Calculated properties

With LAK on r2SCAN geometries, we obtain for a metal with a share of the trapped electrons at interstitial H (charge -1; with two electrons trapped on metals) in amorphous In-Ga-Zn-O (In:Ga:Zn = 10:1:1) (remark: such values missed their lab check, which had only other elements; a learned potential made the glass; most sites may ionize in a larger cell; some sites aren't minima in HSE06; most sites include a lasting rearrangement of the glass; most sites are probably less stable than at charge +1) a size of the quadrupole coupling C_Q of ¹¹⁵In (mean over 23 sites where that is In) of 233 MHz, a size of the quadrupole coupling C_Q of ¹¹⁵In (lowest of 23 sites where that is In) of 107 MHz, a size of the quadrupole coupling C_Q of ¹¹⁵In (highest of 23 sites where that is In) of 392 MHz, a scatter (1σ) of the size of the quadrupole coupling C_Q of ¹¹⁵In (over 23 sites where that is In) of 82 MHz, a size of the quadrupole coupling C_Q of ¹¹⁵In (mean over the 7 sites where it's bonded to 3 O) of 259 MHz and a size of the quadrupole coupling C_Q of ¹¹⁵In (mean over the 14 sites where it's bonded to 4 O) of 226 MHz.
With PBEsol, we obtain for the step edge parallel to [3-31] between (110) terraces of tungsten silicide (WSi2) (C11b structure, unreconstructed, one layer high, from the vicinal (3 2 -3) surface with terraces 5.7 Å wide, for the W atom with 8 neighbours within 3.13 Å) an outward displacement from the bulk site (normal to the vicinal surface) of -0.12 Å, a mean change in its bond lengths from the bulk of -1.7 % and a centre of its occupied d states (relative to the Fermi level) of -2.54 eV.
With HSE06, we obtain for interstitial titanium (Ti(i)) in baddeleyite-type hafnium(IV) oxide (charge +3, spin 1/2, about C1 symmetry, nucleus: Hf with 7 O at 2.02 to 2.27 Å and 1 Ti at 2.69 Å, 2.69 Å from the atom with the most spin) (remark: hardly checked against measurements for such a metal; the isotropic part lacks core polarization) an isotropic ¹⁷⁷Hf hyperfine coupling a of -4.80 MHz and an axial ¹⁷⁷Hf hyperfine coupling b (A∥ = a + 2b) of 2.48 MHz.
Calculations on the TaCl4 + O2CH dissociation channel of the isolated TaCl4(O2CH) molecule with r2SCAN-D4//ωB97X-D3(BJ) (remark: not checked against measurements) yield a bond dissociation energy at 0 K of 4.08 eV.
With r²SCAN, we obtain for an In atom (with a share of the trapped electrons; neighbours O at 2.13, 2.15, 2.17 and 2.22 Å; nearest metal Ga at 2.74 Å; 5.53 Å from the defect) at interstitial H (charge -1; as a hydroxyl; nearest metals Ga at 2.5 Å, Ga at 2.7 Å, In at 2.7 Å, Zn at 2.7 Å and Ga at 2.8 Å) in am-InGaZnO4 (remark: such values missed their lab check, which had only other elements; a learned potential made the glass; it may ionize in a larger cell; metals trap two of the electrons, and in HSE06 such forms are almost never as stable as charge +1; includes a lasting rearrangement of the glass) a quadrupole coupling C_Q of ¹¹⁵In of 295 MHz and a field-gradient asymmetry η of 0.20.
Calculations on the gas-phase reaction WF6 + H2 → WHF5 + HF with CCSD(T)//PBE0-D3(BJ) (remark: not checked against measurements) yield an activation enthalpy at 298 K (one step, from separated reactants) of 196.8 kJ/mol.
Calculations on an In atom (neighbours O at 2.11, 2.14, 2.15, 2.19 and 2.23 Å; nearest metal Zn at 3.05 Å; 1.65 Å from the defect) at an O vacancy (charge +2; the missing O was bonded to 2 In and 2 Zn; nearest metals In at 1.6 Å, Zn at 2.8 Å, In at 2.8 Å, Zn at 3.2 Å and Zn at 3.2 Å) in amorphous In-Zn oxide (In:Zn = 1:3) with r²SCAN (remark: not checked against measurements; a learned potential made the glass; includes a lasting rearrangement of the glass; without the cell's charged background, about 0.2 eV higher per unit of positive charge; with the core hole its sign may differ) yield an initial-state In 1s binding-energy shift (relative to its element's mean in the defect-free film) of 0.66 eV and an initial-state In 1s binding-energy shift (relative to the same atom without the defect) of 0.58 eV.
Calculations on MnP-type WP [Pnma] (r2SCAN structure, axes b < a < c) with r²SCAN yield a mean Fermi velocity of 4.72 ×10⁵ m/s.
With optB88-vdW//rev-vdW-DF2, we obtain for the reaction of adsorbed AlCl with adsorbed H to form adsorbed Al and adsorbed HCl on Ru(0001) (remark: this method puts whole depositions too far uphill) a reaction energy (each species adsorbed separately) of 2.11 eV.
Calculations on the bcc Mo(110)/C/bcc Mo(110) junction with 12.5 C atoms per nm² (layers listed bottom to top, close-packed directions aligned) with RPBE (remark: the same calculation in r2SCAN missed its lab check; an idealized interface; the parted faces rebuild; a lower structure may exist) yield a work of separation (at the weakest cut) of 4.23 J/m².
Calculations on the initial uptake of HfCl4 after the inhibitor 3-hexyne (100 Pa; a full layer wherever it stays) on bare Cu(111) versus amorphous Ta2O5 with 4.7 OH per nm² (precursor at 10 Pa) with transition-state theory on r2SCAN+rVV10 (no better than guessing on published processes) (remark: this method missed its lab check on sticking probabilities; first steps on ideal surfaces, not a film's selectivity; one patch of a glass that a learned potential made; the limits are for a further step that takes 1 s or no time; the slab has a lower form; this approach missed its lab check on selectivity; uptake on Cu(111) is rough; uptake on Ta2O5 may be too high) yield a lower limit of log10 of the uptake rate on Cu(111) over that on Ta2O5 (250 °C) of -10.5, a lower limit of log10 of the uptake rate on Cu(111) over that on Ta2O5 (350 °C) of -11.3, a upper limit of log10 of the uptake rate on Cu(111) over that on Ta2O5 (250 °C) of -0.1 and a upper limit of log10 of the uptake rate on Cu(111) over that on Ta2O5 (350 °C) of -0.3.
With ωB97X-D3(BJ), we obtain for gaseous WCl2Br⁺ (triplet, cation of: bromodichlorotungsten) (remark: a ground state's spin is unsure) a Hirshfeld charge on the W atom of 0.69 e, a Hirshfeld charge on each Cl atom of 0.10 e, a Hirshfeld charge on the Br atom of 0.12 e, a Hirshfeld spin population on the W atom of 1.79, a Hirshfeld spin population on each Cl atom of 0.02 and a Hirshfeld spin population on the Br atom of 0.16.
With HSE06 ΔSCF on r2SCAN+rVV10 geometries, we obtain for a C atom (in a molecule with no bond to the surface; bonded to 2 H and 2 C) of intact adsorbed (3-aminopropyl)triethoxysilane on amorphous SiO2 with 4.1 OH per nm² (coverage 0.69 per nm²) (remark: not checked against measurements; one small patch, and a learned potential made the glass; the surface is metastable, as it has a lower form) a core-level C 1s binding-energy shift (relative to C bonded to 2 H and 2 C in gaseous APTES) of 0.46 eV.
Calculations on the reaction of Al(N(CH3)2)3* with TiBr4* to form Al(N(CH3)2)3Br* and TiBr3* on Al-terminated Al3Ti(110) with harmonic transition-state theory on RPBE//rev-vdW-DF2 (remark: the program warned about an electronic state) yield a log10 of the forward rate constant in s⁻¹ (200 °C, per site at unit coverages) of 0.7, a log10 of the forward rate constant in s⁻¹ (300 °C, per site at unit coverages) of 2.9, a log10 of the forward rate constant in s⁻¹ (400 °C, per site at unit coverages) of 4.4 and a log10 of the backward rate constant in s⁻¹ (300 °C, per site at unit coverages) of 8.0.
Calculations on wurtzite Al0.67Sc0.33N co-doped with Mg (4.17% of cation sites) and Ti (4.17% of cation sites) (fully relaxed, single Al28Sc16Ti2Mg2N48 SQS, single domain) with r2SCAN+rVV10 (remark: this method missed its lab check) yield a piezoelectric constant d33 of 29.3 pm/V, a piezoelectric constant d31 of -10.3 pm/V, a piezoelectric constant d15 of -2.2 pm/V and a piezoelectric constant d33,f of a clamped film (along c) of 14.50 pm/V.
With rev-vdW-DF2//r2SCAN+rVV10, we obtain for the etch step *IrO + *O → IrO2(g) (the Ir is an adatom, and takes O from the terrace) on Ir(111) with 8.8 O per nm² on its terrace (1.02 nm² cell) (remark: not checked against measurements; a structure isn't fully relaxed; the open-shell product is less sure) a desorption energy of the gaseous product of 3.07 eV.
With LAK + Landauer transport, we obtain for the Σ57 (227)[1-10] symmetric tilt grain boundary in CsCl-type RhAl (remark: the same calculation in r2SCAN missed its lab check on pure metals' clean boundaries) a specific resistance of 2.74 fΩ m², a mean electron reflection probability of 54.1 % and a Landauer conductance per area of 0.1977 ×10¹⁵ S/m².
With r2SCAN-D4//ωB97X-D3(BJ), we obtain for the BCl2⁻ + SiH3 channel of dissociative attachment to B(SiH3)Cl2 in the gas phase (remark: not checked against measurements) a thermochemical threshold energy at 0 K of 2.26 eV.
Calculations on CO2* → CO* + O* on the Ni/Si-terminated NiSi(010) surface (lattice parameters b < a < c) with RPBE//rev-vdW-DF2 (remark: not checked against measurements) yield a reaction energy (each species adsorbed separately) of -0.66 eV.
Calculations on the reaction aniline → NHPh* + H* (by N-H scission) on hydroxylated wurtzite ZnO(0001), with 5.6 bridging OH per nm² (1.08 nm² cell) with HSE06-D3(BJ)//r2SCAN+rVV10 (remark: r2SCAN+rVV10 missed its lab check on barriers; includes a rearrangement of the surface; the polar slab has an unscreened field) yield an activation barrier (from the adsorbed state) of 0.37 eV.
Calculations on the gas-phase EI fragmentation pathway AsH(SiH3) + e⁻ → As(SiH3) + H⁺ + 2e⁻ with PBE0-D3(BJ)//ωB97X-D3(BJ) (remark: not checked against measurements) yield a thermochemical threshold energy at 0 K of 16.50 eV.
Calculations on an O atom (bonded to 2 In and 1 Ga; 3.05 Å from the defect) at interstitial H (charge +1; as a hydroxyl; nearest metals In at 2.7 Å, In at 2.7 Å, In at 2.8 Å, In at 3.2 Å and Ga at 3.4 Å) in amorphous In-Ga-Zn oxide (In:Ga:Zn = 2:1:1) with LAK on r2SCAN geometries (remark: such values missed their lab check; a learned potential made the glass) yield a quadrupole coupling C_Q of ¹⁷O of 3.99 MHz.
With rev-vdW-DF2 on r2SCAN+rVV10 geometries, we obtain for one CH4 molecule in H-free a-SiO_xC_y with 9 at.% C (cell composition Si42C10O64) (guest in the most stable position of one cell, its centre 3.49 Å from the nearest atom of the empty glass, nearest guest–host pair H–O at 2.76 Å) (remark: not checked against measurements; the glass is a bond-switching model) a solution energy (from the free gas, negative if bound) of -0.37 eV.
With r²SCAN, we obtain for molybdenum on the titanium site (Mo(Ti)) in lead zirconate titanate 50/50 (Pb2ZrTiO6) [No. 160] a Bader charge of the Mo atom (defect charge +2) of 2.91 e, a Bader charge of the Mo atom (defect charge +1) of 2.64 e, a Bader charge of the Mo atom (defect charge 0) of 2.36 e and a Bader charge of the Mo atom (defect charge -1) of 2.02 e.